{"compound": "La16FePd31B32C16", "space_group": "I-42m, No. 121", "method": "PBEsol", "density [g/cm³]": 8.11, "energy above competing phases [meV/atom]": 22, "states at Fermi level [per eV per atom]": 0.40}
{"compound": "MnGe", "space_group": "P6/mmm, No. 191", "method": "r2SCAN", "density [g/cm³]": 6.96, "energy above competing phases [meV/atom]": 56, "cohesive energy [eV/atom]": 3.65, "states at Fermi level [per eV per atom]": 0.30}
{"compound": "RuH", "space_group": "Fm-3m, No. 225", "method": "r2SCAN", "density [g/cm³]": 10.84, "energy above competing phases [meV/atom]": 145, "cohesive energy [eV/atom]": 4.17, "states at Fermi level [per eV per atom]": 0.54}
{"compound": "Cd2Sb3Br", "space_group": "C2/c, No. 15", "method": "r²SCAN+rVV10", "density [g/cm³]": 5.76, "energy above competing phases [meV/atom]": 19, "cohesive energy [eV/atom]": 2.35}
{"compound": "SmVO4", "space_group": "I4_1/a, No. 88", "method": "r2SCAN", "density [g/cm³]": 5.91, "energy above competing phases [meV/atom]": 21}
{"compound": "NaSr7Ti6Ir2O24", "space_group": "P1, No. 1", "method": "HSE06", "density [g/cm³]": 5.95, "energy above competing phases [meV/atom]": 14}
{"compound": "Zn4Cr3P8O28Te", "space_group": "P1, No. 1", "method": "r²SCAN+U", "density [g/cm³]": 3.91, "energy above competing phases [meV/atom]": 104}
{"compound": "Ti3Pd", "space_group": "P4/mmm, No. 123", "method": "r2SCAN", "density [g/cm³]": 6.34, "energy above competing phases [meV/atom]": 76, "cohesive energy [eV/atom]": 4.80, "states at Fermi level [per eV per atom]": 1.06}
{"compound": "KZn4P3", "space_group": "R-3m", "method": "r2SCAN", "density [g/cm³]": 4.10, "energy above competing phases [meV/atom]": -8, "cohesive energy [eV/atom]": 2.52}
{"compound": "Hf2TiN3", "space_group": "P6_3/mmc, No. 194", "method": "r2SCAN", "density [g/cm³]": 11.17, "energy above competing phases [meV/atom]": 133, "cohesive energy [eV/atom]": 7.09, "states at Fermi level [per eV per atom]": 0.33}
{"compound": "SrLaZnRuO6", "space_group": "P2_1, No. 4", "method": "r2SCAN", "density [g/cm³]": 6.55, "energy above competing phases [meV/atom]": -16, "cohesive energy [eV/atom]": 5.45}
{"compound": "V5GeSi2", "space_group": "I4/mcm, No. 140", "method": "r2SCAN", "density [g/cm³]": 6.01, "energy above competing phases [meV/atom]": 33, "cohesive energy [eV/atom]": 5.10, "states at Fermi level [per eV per atom]": 0.54}
{"compound": "NiCu3Al6", "space_group": "P3m1, No. 156", "method": "r2SCAN", "density [g/cm³]": 4.79, "energy above competing phases [meV/atom]": 12, "cohesive energy [eV/atom]": 4.12, "states at Fermi level [per eV per atom]": 0.26}
{"compound": "Pt2S3", "space_group": "R-3m", "method": "r²SCAN+rVV10", "density [g/cm³]": 8.97, "energy above competing phases [meV/atom]": 77, "cohesive energy [eV/atom]": 4.69, "states at Fermi level [per eV per atom]": 0.21}
{"compound": "Hf4O", "space_group": "Cmce, No. 64", "method": "r2SCAN", "density [g/cm³]": 13.29, "energy above competing phases [meV/atom]": 8, "cohesive energy [eV/atom]": 6.83, "states at Fermi level [per eV per atom]": 0.43}
{"compound": "Rh4AlSi3", "space_group": "R3, No. 146", "method": "r2SCAN", "density [g/cm³]": 8.30, "energy above competing phases [meV/atom]": 55, "cohesive energy [eV/atom]": 5.79, "states at Fermi level [per eV per atom]": 0.60}
{"compound": "ZrRh2Cu", "space_group": "P4/mmm", "method": "r²SCAN+rVV10", "density [g/cm³]": 10.23, "energy above competing phases [meV/atom]": -32, "cohesive energy [eV/atom]": 6.06, "states at Fermi level [per eV per atom]": 0.72}
{"compound": "AlSbO3", "space_group": "R-3, No. 148", "method": "r²SCAN+rVV10", "density [g/cm³]": 4.70, "energy above competing phases [meV/atom]": 1, "cohesive energy [eV/atom]": 5.43}
{"compound": "NaBa3VO6", "space_group": "R-3c, No. 167", "method": "r2SCAN", "density [g/cm³]": 5.62, "energy above competing phases [meV/atom]": 60, "cohesive energy [eV/atom]": 5.38}
{"compound": "Sr7YBi16O48", "space_group": "P-31m, No. 162", "method": "HSE06", "density [g/cm³]": 7.07, "energy above competing phases [meV/atom]": 47}
{"compound": "Cs2PbTe2", "space_group": "Ibam, No. 72", "method": "r2SCAN", "density [g/cm³]": 4.69, "energy above competing phases [meV/atom]": 5, "cohesive energy [eV/atom]": 2.72}
{"compound": "Ag2CdSiTe4", "space_group": "I-4, No. 82", "method": "r2SCAN", "density [g/cm³]": 5.70, "energy above competing phases [meV/atom]": -3, "cohesive energy [eV/atom]": 2.80}
{"compound": "ZnIn2GeN4", "space_group": "Pmn2_1, No. 31", "method": "r2SCAN", "density [g/cm³]": 6.58, "energy above competing phases [meV/atom]": 22, "cohesive energy [eV/atom]": 3.86}
{"compound": "Sc4GeS2", "space_group": "Cmcm, No. 63", "method": "r²SCAN+rVV10", "density [g/cm³]": 3.90, "energy above competing phases [meV/atom]": 30, "cohesive energy [eV/atom]": 5.43, "states at Fermi level [per eV per atom]": 0.64}